Cu₃Al₃SiSe₈ (P4̄)
functional: PBEsol
cell volume per atom: 21.8 Å3/atom

Mg₂In₃MnS₈ (R3̄m), under 1.5 GPa
functional: PBEsol
cell volume per atom: 20.9 Å3/atom

In5Sn2 (C2/m)
functional: MACE-MPA-0 (machine-learned potential)
remark: doubtful: it relaxed to a cell whose proportions differ from the given one's by over 8%
cell volume per atom: 27.4 Å3/atom

Co₃Zn₂Ga (P3̄m1)
functional: PET-OMat-S (machine-learned potential)
cell volume per atom: 11.9 Å3/atom

U2Ir2In (P4/mbm)
functional: PBEsol
cell volume per atom: 20.0 Å3/atom

InSc₃N₄ (R3m)
functional: SCAN+rVV10
cell volume per atom: 14.7 Å3/atom

Mo2As3 (C2/m)
functional: CHGNet 0.3.0 (machine-learned potential)
cell volume per atom: 17.6 Å3/atom

CoCu5Al (I4mm)
functional: PET-OMat-S (machine-learned potential)
cell volume per atom: 12.1 Å3/atom